Simulation summary

r²SCAN+rVV10 predicts that the reaction O-H* + Ru(EtCp)2 → O-Ru(EtCp)* + EtCpH (Ru(EtCp)2 = bis(ethylcyclopentadienyl)ruthenium) at a full inhibitor layer of trimethoxy(phenyl)silane (bound by SiPh(OMe)3 + H* → SiC8H11O2* + CH4O; 2.1 per nm²) on amorphous SiO₂ surface with an OH density of 4.1 nm⁻² (simulation cell cross-section 1.45 nm²) (remark: one patch of a glass that a learned potential made; the slab has a lower form) has a reacting H-C distance at the transition state of 1.38 Å, a reacting Ru-O distance at the transition state of 2.23 Å, a reacting O-H distance at the transition state of 1.21 Å, a reacting Ru-C distance at the transition state (shortest of 5) of 2.18 Å and a reacting Ru-C distance at the transition state (longest of 5) of 2.95 Å.
r²SCAN+rVV10 predicts that the reaction O-H* + Mo(PhEt)2 → O-Mo(PhEt)(PhEt·H)* (Mo(PhEt)2 = bis(ethylbenzene)molybdenum) at a full inhibitor layer of acetic acid (bound by AcOH + OH* → C2H3O2* + H2O; 5.4 per nm²) on amorphous Al₂O₃ surface with an OH density of 7.2 nm⁻² (simulation cell cross-section 1.11 nm²) (remark: an unconfirmed saddle; one patch of a glass that a learned potential made; the reference layer relaxed to a lower form; the slab has a lower form) has a reacting H-C distance at the transition state of 1.36 Å, a reacting Mo-O distance at the transition state of 2.21 Å, a reacting O-H distance at the transition state of 1.31 Å and a reacting Mo-C distance at the transition state of 3.39 Å.